First-principles data

gaseous Zr(NHtBu)(OMe)3⁺, doublet, cation of: (tert-butylamido)trimethoxozirconium by ωB97X-D3(BJ) -> q_Hirshfeld(Zr) 0.90 e, summed Hirshfeld atomic charges of the tert-butylamido ligand 0.47 e, q_Hirshfeld per OCH₃ ligand -0.12 e, Zr Hirshfeld spin population 0.03, Hirshfeld spin population of the NHtBu ligand 0.94, net Hirshfeld spin per methoxy fragment 0.02